Crystal & Space group & Case & Functional & Remark & Result \\
\hline
Cs2Pt2NiSe4 & Fmmm & - & HLE16 & - & electron band mass 2.39 m₀ \\
Ni$_{7}$B$_{3}$ & P6$_{3}$mc & neutral interstitial C atom, 40-atom cell, Ni-rich & SevenNet-l3i5 (machine-learned potential) & - & formation energy 2.21 eV \\
SrNi4In2 & I4/mcm & (101) surface, 11.0 Å film & DFT-PBEsol & - & workfunction 3.66 eV \\
Ca$_{3}$Ag$_{2}$F$_{8}$ & P2/m & - & DFT-PBEsol & - & lowest zone-center optical phonon frequency (negative if imaginary) 30.83 cm-1 \\
Ta3NbSn2O12 & P1 & - & MACE-MPA-0 (machine-learned potential) & - & transverse sound velocity v$_{t}$ of the polycrystalline aggregate 2.575 km s⁻¹; Debye temperature from elastic wave velocities 359.0 K \\
Sb$_{3}$AsTe$_{3}$ & C2/m & neutral Te on the Sb site (site 3 of 3), 42-atom cell, from the pure elements & r²SCAN+D3(BJ) & - & formation energy 1.10 eV \\
potassium chromite(11$\bar{2}$0) & P6$_{3}$/mmc & 4.6 Å film & r²SCAN+rVV10 & not the ground state; doubtful: it includes the strain energy of another functional's geometry & surface formation energy 1.55 J/m2 \\
Ca$_{2}$ZnCu$_{11}$Ge$_{4}$ & I4/mmm & - & DFT-PBEsol & - & bulk modulus 105 GPa \\